Computed values

Within PBEsol, L12 PdPt3 is found to have a Debye temperature from elastic wave velocities of 263.7 K.
A substitutional Pb impurity at the Sr site in rhombohedral Ba1 O8 P2 Sr2 in R-3m, #166 (1-in-4 replacement) was studied in HSE06, where its calculated largest energy gap near the Fermi level equals 5.556 eV and its calculated HOMO-LUMO gap equals 5.556 eV.
As measured, bulk PbF2 (CaF2 type, Fm-3m) has a band gap of 5.0 eV (approximate). The (0 0 1) surface plane of alpha-PbF2 in Pnma, #62 (film thickness 11.5 Å) was studied in PW91, where its calculated band gap Eg equals 4.40 eV.
Within r2SCAN, the (1 0 0) surface plane of tetragonal Cd4 Mg1 Se2 Te3 in I-4m2, #119 (film thickness 9.0 Å) (remark: doubtful: it includes the strain energy of another functional's geometry) is found to have a specific surface energy of 0.32 J/m².
Within r2SCAN, the (11-20) surface plane of trigonal C1 N2 Nb2 W1 in P3m1, #156 (film thickness 4.4 Å) (remark: doubtful: it includes the strain energy of another functional's geometry) is found to have a specific surface energy of 3.34 J/m².
Within PBEsol, a neutral In-on-Cd antisite in β-CdIn2Se4 in I-4, #82 (vs. pure elements, 35 atoms/cell) is found to have an E_f of 0.72 eV.
A neutral missing Si atom (next to 9 Si, 3 Ti and 2 Zr) in orthorhombic ordered Zr0.5Ti0.5Si2 in F222, #22 (vs. pure elements, 36 atoms/cell) was studied in PBE, where its E_f equals 2.14 eV.
Within MACE-MPA-0 (machine-learned potential), the (0 1 0) surface plane of monoclinic MgBe3O4 (magnesium beryllium oxide) in Cm, #8 (film thickness 7.1 Å) is found to have a specific surface energy of 0.90 J/m².
Within AM05, the (1 0 0) surface plane of tetragonal As1 Ge1 in I4mm, #107 (film thickness 9.3 Å) is found to have a work function φ of 4.75 eV.
rhombohedral VAlO3 (vanadium aluminum oxide) in R-3, #148 was studied in PBEsol, where its lattice parameter along the a axis equals 4.842 Å, its unit-cell parameter c equals 13.64 Å, its ρ equals 4.531 g/cm³, its mean nearest-neighbor separation equals 1.881 Å and its separation of the closest pair of atoms equals 1.856 Å.
A neutral Ga vacancy in Zr2GaBiTe2 in P-4m2 (24-atom cell, from the pure elements) was studied in PET-MAD-S 1.6 (machine-learned potential), where its E_f equals 0.09 eV.
Within HSE06@PBE, the (1 0 0) surface plane of PbFCl-type SrFBr (film thickness 4.2 Å) is found to have a calculated lowest direct bandgap of 5.928 eV.